Computed values

Crystal & Symmetry & Case & Functional & Result \\
\hline
La5BiTi6Sb6O36 & C2 & - & HSE06 & total magnetic moment per atom 0.00 Bohr magnetons per atom \\
NaZn2BeGaSe5 & P2_12_12_1 & - & r²SCAN & B_0 51 GPa \\
Ba4InAs3Te & Cmmm & - & r²SCAN+rVV10 & atomic volume 36.3 A^3/atom \\
La3Ag4Zn2As6 & P31m & - & r²SCAN & formation enthalpy -0.78 eV per atom \\
(11-20)-oriented T2-MgAl2C2 surface & - & against: water & HSE06, as a correction to r²SCAN+rVV10 & ionization energy (HSE06) 4.92 eV; HSE06 electron affinity 2.40 eV \\
Nb16Co16AlGe12Si3 & I-43m & - & r²SCAN & B_0 195 GPa \\
PaIr3 & Pm-3m & - & r²SCAN & mass density 20.00 g/cm3; formation energy ΔE_cp relative to the most competing phases -222 meV per atom; cohesion energy 7.83 eV per atom; density of states at the Fermi level 0.42 per eV per atom \\
PaTi30C31 & R-3 & - & r²SCAN & B_0 257 GPa \\
copper(II) pyrovanadate (Cu2V2O7) & P-1 & (010) slab & r²SCAN+U & surface energy σ 0.56 J/m^2 \\
ordered Mg0.75Cd0.25O & Pm-3m & - & r²SCAN & formation enthalpy -2.42 eV per atom \\
CaY2S2F4 & I4/mmm & - & r²SCAN & atomic volume 15.3 A^3/atom \\
(110)-oriented Si3O3N2 surface & Ima2 & - & r²SCAN & surface energy σ 2.14 J/m^2 \\